First-principles data

## tetragonal PbTaNO2 (P4mm), in the unit cell of CaTaNO2
r2SCAN results
mh* (harmonic average over directions): 0.349 m_0